Computed values

When Ba2GaSe3 in #2 is calculated with DFT-r2SCAN, the density is 4.64 g/cm^3, the energy above the convex hull of competing phases is 37 meV atom⁻¹ and the cohesion energy is 4.21 eV per atom.